PET-OMat-S (machine-learned potential) gives a scandium dopant on a calcium site (Sc_Ca) in CaSrBa₂ (F4̄3m) (1-in-8 replacement) a substitutional energy of 1.1 eV.

SevenNet-l3i5 (machine-learned potential) predicts that Hf substituting for Zr (site 2 of 3) in Zr3S2Te4 (P3m1) (1 in 12) (remark: doubtful: it includes the strain energy of another functional's geometry) has a substitutional energy of 0.2 eV.

r2SCAN+rVV10 gives an indium dopant on a vanadium site (In_V) (4-fold site) in VSc₂O₅ (I4̄) (1-in-5 replacement) (remark: doubtful: it includes the strain energy of another functional's geometry) a substitutional energy of 3.3 eV.

DFT-HSE06 predicts that Sn substituting for Se in alpha-GeSe (Pnma) (1 in 16) (remark: doubtful: it includes the strain energy of another functional's geometry) has a substitutional energy of 2.2 eV.

DFT-r2SCAN gives a rubidium dopant on a barium site (Rb_Ba) (6-fold site) in Ba₂Ca₂PBiO (I4mm) (1-in-10 replacement) (remark: doubtful) a substitutional energy of 1.9 eV.

r2SCAN+D3(BJ)+SOC gives Se substituting for S (6-fold site) in Sc6ZrS8 (Fm-3m) (1 in 32) (remark: doubtful) a substitutional energy of 0.9 eV.

DFT (LDA) gives Pt substituting for Be in orthorhombic BeSiN2 (Pna21) (1 in 8) (remark: doubtful: it includes the strain energy of another functional's geometry) a substitutional energy of 7.8 eV.

DFT-HSE06 gives a cadmium dopant on a palladium site (Cd_Pd) in Au₇Pd (Fm3̄m) (1-in-4 replacement) a substitutional energy of -0.1 eV.

DFT-r2SCAN predicts that an iridium dopant on a tungsten site (Ir_W) in Al₅W (P6₃22) (1-in-8 replacement) (remark: doubtful) has a substitutional energy of -0.8 eV.

rVV10 gives a bismuth dopant on a selenium site (Bi_Se) in AgSe₂NbO₇ (Cmcm) (1-in-8 replacement) a substitutional energy of -1.0 eV.

TM gives a tin dopant on an antimony site (Sn_Sb) (site 1 of 2) in AlIn₅P₄Sb₂ (P3m1) (1-in-6 replacement) (remark: doubtful: it includes the strain energy of another functional's geometry) a substitutional energy of 0.4 eV.

AM05 predicts that a tungsten dopant on a copper site (W_Cu) in delafossite InCuO₂ (1-in-7 replacement) (remark: doubtful: it includes the strain energy of another functional's geometry) has a substitutional energy of 2.2 eV.

DFT-HSE06 predicts that a rhodium dopant on a strontium site (Rh_Sr) (17-fold site) in monoclinic Sr₂SiO₄ (1-in-8 replacement) has a substitutional energy of 7.1 eV.

BEEF-vdW predicts that a gallium dopant on a germanium site (Ga_Ge) (5-fold site) in ZnIr₄Ca₂Ge₃ (C222) (1-in-9 replacement) (remark: doubtful: it includes the strain energy of another functional's geometry) has a substitutional energy of 0.2 eV.

DFT-HSE06 predicts that a fluorine dopant on an oxygen site (F_O) in RuSrBa₂O₆ (R3̄) (1-in-18 replacement) (remark: not the ground state; doubtful: the cell isn't fully relaxed) has a substitutional energy of -3.3 eV.

BEEF-vdW gives Zr substituting for Zn in chalcopyrite ZnSnP2 (I-42d) (1 in 10) (remark: doubtful: it includes the strain energy of another functional's geometry) a substitutional energy of 0.7 eV.

r2SCAN+SOC predicts that a strontium dopant on a barium site (Sr_Ba) (site 2 of 2) in NiBa₂P (R3m) (1-in-14 replacement) (remark: doubtful: it includes the strain energy of another functional's geometry) has a substitutional energy of 0.0 eV.

SG4 gives Pt substituting for Au in delta-AuSn (P63/mmc) (1 in 16) (remark: doubtful: it includes the strain energy of another functional's geometry) a substitutional energy of -0.7 eV.

DFT-HSE06 gives Al substituting for Si (site 2 of 2) in ZrNb2Si2C5 (P3m1) (1 in 8) a substitutional energy of 0.0 eV.

DFT-HSE06 gives Hf substituting for Te in alpha-TeO2 (P41212) (1 in 8) (remark: doubtful: it includes the strain energy of another functional's geometry) a substitutional energy of -7.5 eV.

DFT-r2SCAN predicts that a europium dopant on a barium site (Eu_Ba) in NiFeBaP₂ (Imm2) (1-in-6 replacement) has a substitutional energy of 0.1 eV.

DFT-HSE06 predicts that an indium dopant on a silver site (In_Ag) in SnGaAg₂Sr (I4mm) (1-in-10 replacement) (remark: doubtful: it includes the strain energy of another functional's geometry) has a substitutional energy of -0.3 eV.

r2SCAN+D3(BJ)-ATM predicts that Bi substituting for Se (next to 3 Ta) in TaMoS3Se (P3m1) (1 in 6) has a substitutional energy of 2.0 eV.

optB88-vdW gives Pb substituting for Sb (site 1 of 3) in Au5Sb3 (Pmm2) (1 in 12) (remark: doubtful: it includes the strain energy of another functional's geometry) a substitutional energy of -0.4 eV.

r2SCAN+rVV10 predicts that a lead dopant on a tantalum site (Pb_Ta) in γ′-Co₃Ta (1-in-8 replacement) has a substitutional energy of 3.3 eV.

DFT-PBEsol predicts that a substitutional germanium dopant (Ge_V) in body-centered cubic V (1-in-32 replacement) has a substitutional energy of -1.3 eV.

DFT-r2SCAN gives Se substituting for O (next to 2 Ru and 1 W) in RuWO5 (Amm2) (1 in 20) (remark: doubtful: two programs disagree under PBEsol) a substitutional energy of 3.5 eV.

mBEEF gives an antimony dopant on a sulfur site (Sb_S) (site 1 of 3) in Cu₂AgPS₄ (Pmn2₁) (1-in-16 replacement) (remark: doubtful: it includes the strain energy of another functional's geometry) a substitutional energy of 1.9 eV.

DFT-HSE06 gives a selenium dopant on an oxygen site (Se_O) in CuLi₂O₂ (C2/m) (1-in-12 replacement) (remark: doubtful: it includes the strain energy of another functional's geometry) a substitutional energy of 3.7 eV.

r2SCAN+rVV10 gives Sn substituting for Al (11-fold site) in Pt2Al3 (P-3m1) (1 in 27) a substitutional energy of 1.4 eV.

DFT-PBEsol gives Cu substituting for Ge in chalcopyrite CdGeAs2 (I-42d) (1 in 8) a substitutional energy of 1.4 eV.

DFT-PBEsol predicts that Si substituting for As (site 1 of 2) in CaAsSe3 (P1) (1 in 6) has a substitutional energy of 0.4 eV.